Within revPBE+D3, ErSi2 (P6/mmm) is found to have a volume of 18 Å³/atom.